anatase-type stannic oxide
functional: DFT-PBEsol
E_form: -1.70 eV/atom
observed: SnO2 (tetragonal, P42/mnm): formation enthalpy = -580.7 kJ/mol (298 K)

Cu3ZnAl2 (P4/mmm)
functional: PET-MAD-S 1.6 (machine-learned potential)
E_form: -0.18 eV/atom

BaRh2S6 (P-31m)
functional: r²SCAN+SOC
E_form: -0.61 eV/atom

BaSnO2 (Pmmn)
functional: r²SCAN+rVV10
E_form: -2.17 eV/atom

La3RhIn3Sn2 (P-62m)
functional: DFT-r2SCAN
E_form: -0.83 eV/atom

BaTl2Se2O8 (R-3m)
functional: LAK
remark: doubtful: it includes the strain energy of another functional's geometry
E_form: -1.47 eV/atom

Sr3Bi2Se4Te2 (R-3m)
functional: r²SCAN+D4
E_form: -1.43 eV/atom

Rb2KCu3As2 (R-3m)
functional: MACE-MPA-0 (machine-learned potential)
E_form: -0.27 eV/atom

Mg2HfZrIr2Ga2 (P-4m2)
functional: BLYP
remark: doubtful: it includes the strain energy of another functional's geometry
E_form: -0.52 eV/atom

Ba2Zn2PAsO (Cm)
functional: DFT-PBEsol
E_form: -1.25 eV/atom

Zr2AuGa3 (R-3m)
functional: PET-OMat-S (machine-learned potential)
E_form: -0.53 eV/atom

SrCd2H6 (C2/m)
functional: PBEsol+D3(BJ)
remark: doubtful: it includes the strain energy of another functional's geometry
E_form: 0.03 eV/atom

CaAgAs (P63mc)
functional: RPA@r²SCAN
E_form: -0.80 eV/atom

HfZrPtTe6 (P3m1)
functional: r²SCAN-L
remark: doubtful: it includes the strain energy of another functional's geometry
E_form: -0.78 eV/atom

HfV2NiSi2 (R-3m)
functional: SevenNet-l3i5 (machine-learned potential)
remark: doubtful: it relaxed to a cell whose proportions differ from the given one's by over 8%
E_form: -0.11 eV/atom

Al2Ga2BP5 (R3m), R3m-type order, 29% pairs of dissimilar atoms
functional: DFT-PBEsol
E_form: -0.31 eV/atom

MgV2ZrO6 (R3), FM state
functional: DFT-r2SCAN
E_form: -3.03 eV/atom

HfZr4MoSi4 (P4/m)
functional: DFT-PBEsol
E_form: -0.90 eV/atom

Sc2Ta2BC2 (P1)
functional: r²SCAN+SOC
remark: doubtful: it includes the strain energy of another functional's geometry
E_form: -0.61 eV/atom

TaZrAl4 (F-43m)
functional: DFT-HSE06
remark: doubtful: it includes the strain energy of another functional's geometry
E_form: -0.42 eV/atom

Ta2Sn3Te10 (P-3m1)
functional: r²SCAN+D3(BJ)
E_form: -0.19 eV/atom

CoFe2 (Cmcm)
functional: DFT-PBEsol
remark: doubtful
E_form: 0.05 eV/atom

ScNbCN (P-6m2)
functional: RPA@r²SCAN
E_form: -1.16 eV/atom

ZrP2O6F2 (P-3m1)
functional: DFT-r2SCAN
remark: doubtful: it includes the strain energy of another functional's geometry
E_form: -2.89 eV/atom

MgZrZn (P4/nmm)
functional: BEEF-vdW
E_form: -0.13 eV/atom

CdGePSb (Pc), P1-type order, 50% pairs of dissimilar atoms
functional: DFT-PBEsol
E_form: 0.05 eV/atom

NbMnNiAl (F-43m)
functional: OFR2
E_form: -0.30 eV/atom

Na2TaVS4 (P-6)
functional: MACE-MPA-0 (machine-learned potential)
E_form: -1.10 eV/atom

Rb2NaAuH6 (I4/mmm)
functional: DFT-HSE06
remark: doubtful: it includes the strain energy of another functional's geometry
E_form: -0.13 eV/atom

Cs2LiMnI6 (P-3m1)
functional: DFT-PBEsol
E_form: -1.21 eV/atom

P2Se (P-3m1)
functional: rev-vdW-DF2
E_form: 0.06 eV/atom

CdOsCl6 (R-3)
functional: DFT-PBEsol
E_form: -0.67 eV/atom